| Compound | Case | Theory | Shortest Si-H distance (center to ligand) [Å] | Longest Si-H distance (center to ligand) [Å] | Si-C distance (center to ligand) [Å] | Smallest C-Si-H angle [degrees] | Largest C-Si-H angle [degrees] | Smallest H-Si-H angle [degrees] |
|---|---|---|---|---|---|---|---|---|
| gaseous SiH3(vinyl)⁺ | doublet, cation of: vinylsilane | ωB97X-D3(BJ) | 1.471 | 1.482 | 1.943 | 98 | 107 | 114 |